Simulation summary

- bare Ru(0001), band of the antisymmetric deformation of CH3 bonded to three Ru (2 modes per cell) at the reacting site after the step GaMe3 → GaMe2* + Me*, 1.0 nm² cell: rev-vdW-DF2 (remark: such values missed their lab check in r2SCAN+rVV10; the product may have lower forms) harmonic wavenumber (intensity-weighted mean) 1274 cm-1